amorphous HfO2 with 6.7 OH per nm², reaction AlMe3 → AlMe2* + Me* (AlMe3 = trimethylaluminium), 1.19 nm² cell, gas at 10 Pa / transition-state theory on HSE06-D3(BJ)//r²SCAN+rVV10 (remark: r2SCAN+rVV10 missed its lab check on sticking probabilities; one patch of a glass that a learned potential made; the product can fall back, so it assumes a further step that takes 1 s; with estimated vibrations) / common logarithm of the net per-site reaction rate in s⁻¹ at 150 °C, competition from other reactions ignored: -0.2 / common logarithm of the net per-site reaction rate in s⁻¹ at 250 °C, competition from other reactions ignored: -0.2 / common logarithm of the net per-site reaction rate in s⁻¹ at 350 °C, competition from other reactions ignored: -1.1 / common logarithm of the net per-site reaction rate in s⁻¹ at 450 °C, competition from other reactions ignored: -3.0
clean TiN(100), reaction [C4H7O]* + Ru(tmm)(CO)3 → [C4H7O]Ru(tmm)(CO)2* + CO (Ru(tmm)(CO)3 = tricarbonyl(trimethylenemethane)ruthenium) at a full inhibitor layer of butanal (bound by butanal → C4H7O* + ½ H2; 5.6 per nm²), cell footprint 1.78 nm², gas pressure set to 10 Pa / transition-state theory on rev-vdW-DF2//r²SCAN+rVV10 (remark: not checked against measurements; an unconfirmed saddle; its electronic state is in doubt; the separated products may be too high; with estimated vibrations) / common logarithm of the net per-site reaction rate in s⁻¹ at 150 °C, competition from other reactions ignored: -35.2 / common logarithm of the net per-site reaction rate in s⁻¹ at 250 °C, competition from other reactions ignored: -29.0 / common logarithm of the net per-site reaction rate in s⁻¹ at 350 °C, competition from other reactions ignored: -24.7
amorphous SiO2 with 4.1 OH per nm², reaction SiMe2(nBu)(NMe2) → SiC8H21N(H)* (in which the surface's O-H bond parts, with what it took from the surface in brackets; SiMe2(nBu)(NMe2) = butyl(dimethylamino)dimethylsilane), 1.45 nm² cell, gas at 10 Pa / transition-state theory on rev-vdW-DF2//r²SCAN+rVV10 (remark: this method missed its lab check on sticking probabilities; one patch of a glass that a learned potential made; the product can fall back, so it assumes a further step that takes 1 s; the saddle may be that of another motion; the slab has a lower form) / common logarithm of the net per-site reaction rate in s⁻¹ at 150 °C, competition from other reactions ignored: -0.1 / common logarithm of the net per-site reaction rate in s⁻¹ at 250 °C, competition from other reactions ignored: -3.2 / common logarithm of the net per-site reaction rate in s⁻¹ at 350 °C, competition from other reactions ignored: -5.3 / common logarithm of the net per-site reaction rate in s⁻¹ at 450 °C, competition from other reactions ignored: -6.8
amorphous Si3N4 film surface with NH2 and NH site densities of 4.3 and 4.3 nm⁻², respectively, reaction HCOOH → O2CH* + H* (by O-H scission, opening one of the surface's Si-N bonds), cell footprint 1.16 nm², gas pressure set to 10 Pa / transition-state theory on rev-vdW-DF2//r²SCAN+rVV10 (remark: this method missed its lab check on sticking probabilities; its edge-sharing tetrahedra may be unusually reactive; one patch of a glass that a learned potential made; the product can fall back, so it assumes a further step that takes 1 s; the saddle may be that of another motion; the slab has a lower form; with estimated vibrations) / common logarithm of the net per-site reaction rate in s⁻¹ at 150 °C, competition from other reactions ignored: -4.1 / common logarithm of the net per-site reaction rate in s⁻¹ at 250 °C, competition from other reactions ignored: -5.9 / common logarithm of the net per-site reaction rate in s⁻¹ at 350 °C, competition from other reactions ignored: -7.0 / common logarithm of the net per-site reaction rate in s⁻¹ at 450 °C, competition from other reactions ignored: -7.9
amorphous Ta2O5 with 4.7 OH per 100 Å² of surface, reaction BuPO3H2 → O2P(OH)Bu* + H* (by O-H scission; BuPO3H2 = butylphosphonic acid), cell footprint 1.27 nm², gas pressure set to 10 Pa / transition-state theory on HSE06-D3(BJ)//r²SCAN+rVV10 (remark: r2SCAN+rVV10 missed its lab check on sticking probabilities; one patch of a glass that a learned potential made; the product can fall back, so it assumes a further step that takes 1 s; the slab has a lower form; with estimated vibrations) / common logarithm of the net per-site reaction rate in s⁻¹ at 150 °C, competition from other reactions ignored: -3.0 / common logarithm of the net per-site reaction rate in s⁻¹ at 250 °C, competition from other reactions ignored: -2.3 / common logarithm of the net per-site reaction rate in s⁻¹ at 350 °C, competition from other reactions ignored: -1.9 / common logarithm of the net per-site reaction rate in s⁻¹ at 450 °C, competition from other reactions ignored: -2.9
Si(100)-(2×1), with one H on each dimer atom, reaction Si-H* + MoO2Br2 → Si-(MoO2Br2·H)*, 1.18 nm² cell, gas at 10 Pa / transition-state theory on optB88-vdW//r²SCAN+rVV10 (remark: r2SCAN+rVV10 missed its lab check on sticking probabilities; the product can fall back, so it assumes a further step that takes 1 s; with estimated vibrations) / common logarithm of the net per-site reaction rate in s⁻¹ at 150 °C, competition from other reactions ignored: -6.1 / common logarithm of the net per-site reaction rate in s⁻¹ at 250 °C, competition from other reactions ignored: -7.6 / common logarithm of the net per-site reaction rate in s⁻¹ at 350 °C, competition from other reactions ignored: -8.6 / common logarithm of the net per-site reaction rate in s⁻¹ at 450 °C, competition from other reactions ignored: -9.3
bare tungsten(110), reaction MoO2Cl2 → MoOCl2* + O* at a full inhibitor layer of acetylacetone (enol) (bound by Hacac → C5H7O2* + ½ H2; 2.7 per nm²), cell footprint 1.48 nm², gas pressure set to 10 Pa / transition-state theory on r²SCAN+rVV10 (remark: not checked against measurements; from a constrained structure, not a true saddle; the rate leaves out the wait in a deeper state, so may be far too fast; the top may be a constrained point on the way into the layer; with estimated vibrations) / common logarithm of the net per-site reaction rate in s⁻¹ at 250 °C, competition from other reactions ignored: 0.7 / common logarithm of the net per-site reaction rate in s⁻¹ at 400 °C, competition from other reactions ignored: 0.4 / common logarithm of the net per-site reaction rate in s⁻¹ at 550 °C, competition from other reactions ignored: 0.3
amorphous Al2O3 with 7.2 OH per 100 Å² of surface, reaction O-H* + MoO2Cl2 → O-MoO2Cl* + HCl at a full inhibitor layer of (diethylamino)trimethylsilane (bound by SiMe3(NEt2) + H* → SiC3H9* + C4H11N; 2.7 per nm²), less one molecule per cell,, cell footprint 1.11 nm², gas pressure set to 10 Pa / transition-state theory on ωB97M-V//r²SCAN+rVV10 (remark: not checked against measurements; one patch of a glass that a learned potential made; the slab has a lower form; with estimated vibrations) / common logarithm of the net per-site reaction rate in s⁻¹ at 250 °C, competition from other reactions ignored: -0.9 / common logarithm of the net per-site reaction rate in s⁻¹ at 400 °C, competition from other reactions ignored: -0.8 / common logarithm of the net per-site reaction rate in s⁻¹ at 550 °C, competition from other reactions ignored: -0.8
bare Ru(0001), reaction [C4H9S]* + Hf(NO3)4 → NO3* + [C4H9S]Hf(NO3)3 at a full inhibitor layer of butanethiol (bound by BuSH → C4H9S* + ½ H2; 5.7 per nm²), 1.57 nm² cell, gas at 10 Pa / transition-state theory on r²SCAN+rVV10 (remark: not checked against measurements; from a constrained structure, not a true saddle; the adsorbed precursor is ionized, so this holds only at about one per cell; the final products' energy is unknown; with estimated vibrations) / common logarithm of the net per-site reaction rate in s⁻¹ at 150 °C, competition from other reactions ignored: -39.9 / common logarithm of the net per-site reaction rate in s⁻¹ at 250 °C, competition from other reactions ignored: -32.7 / common logarithm of the net per-site reaction rate in s⁻¹ at 350 °C, competition from other reactions ignored: -27.7
Si0.5Ge0.5(100)-p(2×2) (bare surface, buckled dimers), reaction SiH4 → SiH3* + H*, cell footprint 1.22 nm², gas pressure set to 10 Pa / transition-state theory on rev-vdW-DF2//r²SCAN+rVV10 (remark: this method missed its lab check on sticking probabilities; a lower path may exist; one random arrangement of the alloy) / common logarithm of the net per-site reaction rate in s⁻¹ at 150 °C, competition from other reactions ignored: -0.4 / common logarithm of the net per-site reaction rate in s⁻¹ at 250 °C, competition from other reactions ignored: 0.0 / common logarithm of the net per-site reaction rate in s⁻¹ at 350 °C, competition from other reactions ignored: 0.2 / common logarithm of the net per-site reaction rate in s⁻¹ at 450 °C, competition from other reactions ignored: -0.2
amorphous TiO2 with 4.1 OH per 100 Å² of surface, reaction [C6H6N]* + HfCl4 → Cl* + [C6H6N]HfCl3 at a full inhibitor layer of aniline (bound by aniline + OH* → C6H6N* + H2O; 2.7 per nm²), less one molecule per cell,, cell footprint 1.46 nm², gas pressure set to 10 Pa / transition-state theory on optB88-vdW//r²SCAN+rVV10 (remark: not checked against measurements; in the adsorbed product the ligand only bridges to the surface; no saddle was found; one patch of a glass that a learned potential made; the product can fall back, so it assumes a further step that takes 1 s; the products lie above the transition state; with estimated vibrations) / common logarithm of the net per-site reaction rate in s⁻¹ at 150 °C, competition from other reactions ignored: -12.5 / common logarithm of the net per-site reaction rate in s⁻¹ at 250 °C, competition from other reactions ignored: -8.4 / common logarithm of the net per-site reaction rate in s⁻¹ at 350 °C, competition from other reactions ignored: -3.9
bare WC(0001), ending in W, reaction Ru(EtCp)2 → C14H17Ru* + H* (by C-H scission; Ru(EtCp)2 = bis(ethylcyclopentadienyl)ruthenium), cell footprint 0.88 nm², gas pressure set to 10 Pa / transition-state theory on r²SCAN+rVV10 (remark: this method missed its lab check on sticking probabilities; crowded by its periodic images; the adsorbed molecule has a nearly broken bond) / common logarithm of the net per-site reaction rate in s⁻¹ at 150 °C, competition from other reactions ignored: 4.2 / common logarithm of the net per-site reaction rate in s⁻¹ at 250 °C, competition from other reactions ignored: 4.1 / common logarithm of the net per-site reaction rate in s⁻¹ at 350 °C, competition from other reactions ignored: 4.1 / common logarithm of the net per-site reaction rate in s⁻¹ at 450 °C, competition from other reactions ignored: 4.1
bare Cu(111), reaction [C4H9S]* + Hf(NO3)4 → NO3* + [C4H9S]Hf(NO3)3 at a full inhibitor layer of butanethiol (bound by BuSH → C4H9S* + ½ H2; 6.1 per nm²), 1.48 nm² cell, gas at 10 Pa / transition-state theory on rev-vdW-DF2//r²SCAN+rVV10 (remark: not checked against measurements; a surface atom is drawn up, over an unknown barrier; an inhibitor lifts off the surface, over an unknown barrier; from a constrained structure, not a true saddle; includes a rearrangement of the surface; the final products' energy is unknown; the top may be a constrained point on the way into the layer; with estimated vibrations) / common logarithm of the net per-site reaction rate in s⁻¹ at 150 °C, competition from other reactions ignored: -28.0 / common logarithm of the net per-site reaction rate in s⁻¹ at 250 °C, competition from other reactions ignored: -22.8 / common logarithm of the net per-site reaction rate in s⁻¹ at 350 °C, competition from other reactions ignored: -19.3
bare Mo(110), reaction MoCl5 → MoCl4* + Cl* at a full inhibitor layer of benzaldehyde (bound by benzaldehyde → C7H5O* + ½ H2; 2.0 per nm²), 1.54 nm² cell, gas at 10 Pa / transition-state theory on r²SCAN+rVV10 (remark: not checked against measurements; an upper limit; other bonds change too; the inhibitors move aside, over an unknown barrier; with estimated vibrations) / common logarithm of the net per-site reaction rate in s⁻¹ at 250 °C, competition from other reactions ignored: 4.1 / common logarithm of the net per-site reaction rate in s⁻¹ at 400 °C, competition from other reactions ignored: 4.1 / common logarithm of the net per-site reaction rate in s⁻¹ at 550 °C, competition from other reactions ignored: 4.0